Computed values

Crystal	Symmetry	Functional	Remark	Highest Γ-point phonon frequency [1/cm]
W5HfN6	No. 162	MACE-MPA-0 (machine-learned potential)	without LO-TO splitting	601
HfSiC2	No. 186	PET-MAD-S 1.6 (machine-learned potential)	without LO-TO splitting	891